Simulation summary

crystal, symmetry, system, functional, remark, surface energy [J/m2]
CdZnSSe, P3m1, "(11-20) surface, 4.1 Å film", PBE, -, 0.17
FeMoSi2, P21, "(001) surface, 4.7 Å film", PBE, doubtful: it includes the strain energy of another functional's geometry, 2.28
ZrV2N3, P-3m1, "(10-10) surface, 5.2 Å film", MACE-MPA-0 (machine-learned potential), -, 1.69
tetragonal BaFe2S4(100) surface, #87, 10.9-Å-thick slab, RPBE, doubtful: it includes the strain energy of another functional's geometry, 0.00
Na2Ag3Cl5, C2/m, "(010) surface, 5.9 Å film", PBEsol, -, 0.34
MnFeNi2, Pmmm, "(110) surface, 8.1 Å film", MACE-MPA-0 (machine-learned potential), not the ground state, 2.04
hexagonal CaFCl(11-20) surface, #194, 5.9-Å-thick slab, SevenNet-l3i5 (machine-learned potential), -, 0.54
BaPtSi3, I4mm, "(100) surface, 4.4 Å film", r²SCAN, doubtful: it includes the strain energy of another functional's geometry, 0.82